DFT results

We ran DFT (r2SCAN) on the (001) surface of Au2Cu (I4/mmm) (5.7 Å film) and found that its vacuum work function is 4.94 eV.
We ran DFT (r2SCAN) on the (110) face of Au1 Ta3 (No. 123) (film 9.5 angstroms in thickness) and found that its vacuum work function is 4.66 eV.